crystal & space group & system & method & remark & result \\
\hline
2D α-In2Se3-like GaInSe2Te with the bottom-to-top atomic sequence Se-Ga-Te-In-Se & - & a polar form but with AbBaC stacking, lattice not re-relaxed but taken from the polar form, the one with its fourfold metal below & LDA & not checked against measurements; rough, as the gap is nearly or fully closed; the gap closes away from the polar form, so it's sensitive to the k-mesh & energy relative to the polar form 1.08 meV per 5-atom cell \\
α-quartz SiO2 & P3221 & carbon-magnesium pair (C_Si–Mg_Si), energetically preferred configuration in each charge state & r2SCAN & the supercell may bias an open shell's anisotropy; not checked against measurements & linear strain dependence of the formation energy under in-plane biaxial tension on (001), defect charge -1, Fermi level pinned at the valence band edge -80 meV/%; strain sensitivity of the defect formation energy under [100] uniaxial tensile stress, signed minimum over orientations (q = -1, Fermi level at VBM) -48 meV/%; max ∂E_form/∂ε for [100] uniaxial stress, tension positive, maximum taken over orientations, charge state q = -1, εF = VBM -6 meV/% \\
the reaction MoO2Br2* → MoOBr2* + O* on Mo(321) precovered with 16.2 B per nm² & - & 1.11 nm² cell & harmonic transition-state theory on RPBE//rev-vdW-DF2 & the barrier may be too high, as the path starts above the reactants' lowest state; the surface itself rearranges; the layer rearranges into a higher form than its reference, and a lower one may exist; the search may have missed a lower arrangement of the layer; a lower path, on which other bonds change too, may exist; may be too fast, as any rise to the separated fragments isn't counted; further bonds break past the saddle & log10 of the reactive sticking coefficient at 300 °C -1.4 \\
TiC & Fm-3m & interstitial N, another low site, N takes a site of C and pushes that atom out, N next to 6 Ti and 1 C, host C displaced off the lattice sites, 0.17 Å from the nearest ideal C site & r2SCAN & - & N vibrational energy ħω (lowest of three modes, frozen host lattice) 62 meV; second-lowest of the three local vibrational mode energies of N (host atoms fixed) 62 meV; vibrational quantum hν of N in a rigid host (stiffest of three modes) 68 meV \\